Sc2MoN4 (scandium molybdenum nitride) (space group R3m) by DFT-r2SCAN => formation energy from the elements -1.26 eV per atom
Be2AlPN4 (space group Pnma) by DFT-r2SCAN => atomic volume 8.6 Å³ per atom